## Rh2CdPbGe2 [Cm]
DFT-PBE results
mean Pb–neighbor distance (15 nearest neighbors): 3.198 Å
mean Ge–neighbor distance (15 nearest neighbors): 3.178 Å

## FePdSn3Pb [C2]
DFT-PBEsol results
mean Pb–neighbor distance (15 nearest neighbors): 3.258 Å
mean Sn–neighbor distance (15 nearest neighbors): 3.252 Å

## FePdSn2Pb2 [C2]
DFT-PBEsol results
mean Pb–neighbor distance (15 nearest neighbors): 3.299 Å
mean Sn–neighbor distance (15 nearest neighbors): 3.292 Å